Simulation summary

| Compound | Method | Singlet energy relative to the triplet [eV] |
|---|---|---|
| 3C-SiC:VV⁰ [side: Ge, back: Sn, strain (%): (+1.5, −1.3, −1)] | r²SCAN energies of spin-polarised determinants | 0.12 |
| negatively charged NV center in cubic SiC strained by (−0.9%, +1.7%, 0%) | r²SCAN energies of spin-polarised determinants | 0.16 |
| negatively charged NV center with a side-site silicon atom in diamond strained by (−1.4%, +0.4%, +1%) | r²SCAN energies of spin-polarised determinants | 0.047 |